DFT results

PBE0-D3(BJ) run on gaseous SeHCl finished: dipole moment = 1.41 D, HOMO energy = -7.05 eV, calculated HOMO-LUMO gap = 4.67 eV, zero-point energy = 21.8 kJ/mol, standard entropy at 298 K = 264 J/(mol K), harmonic wavenumber of the strongest infrared band = 430 cm-1
scalar-relativistic r2SCAN run on an isolated pair of neutral H and Pt atoms, lowest electronic state found, positive if the Pt end is positive finished: dipole moment (0.7 Å apart) = 0.58 D, dipole moment (0.8 Å apart) = 0.66 D, dipole moment (0.9 Å apart) = 0.75 D, dipole moment (1 Å apart) = 0.83 D, dipole moment (1.1 Å apart) = 0.91 D, dipole moment (1.2 Å apart) = 0.97 D
ωB97M-V without VV10//ωB97X-D3(BJ) run on gaseous GaMe3(CO), name: carbonyltrimethylgallium finished: dipole moment = 1.20 D
ωB97X-D3(BJ) run on gaseous Rh(Me-amd)(CO)2, Me-amd: N,N'-dimethylacetamidinate finished: dipole moment = 3.68 D